| Compound | Space group | Method | Remark | Hf2ZrSe5Te–Sn2ZrSe5Te mixing energy (Cm endmembers as reference) [meV/atom] |
|---|---|---|---|---|
| monoclinic HfSnZrSe5Te | Cm | rev-vdW-DF2 | doubtful: it includes the strain energy of another functional's geometry | 17.15 |